1. tetragonal Ti₂ZrN₃ (I4/mmm, #139): r2SCAN meta-GGA E_form -1.92 eV/atom
2. Ru2GaGe (Fm-3m): r2SCAN meta-GGA E_form -0.30 eV/atom
3. tetragonal LaTi₂Ni (P4/mmm, #123): DFT (PBEsol) E_form 0.01 eV/atom
4. Na2YScSe4 (P2/m): DFT (PBEsol) E_form -1.65 eV/atom
5. La4RuCu (Cmmm): vdW-DF E_form -0.13 eV/atom
6. AlPd2Ga (Cmcm): r2SCAN meta-GGA E_form -0.73 eV/atom
7. rhombohedral ordered Be₂Ge₀.₅Sn₀.₅ (R3̄m, #166): SCAN (remark: doubtful: it includes the strain energy of another functional's geometry) E_form 0.42 eV/atom
8. orthorhombic TiTaW₄ (Cmmm, #65): HSE06 hybrid DFT E_form -0.07 eV/atom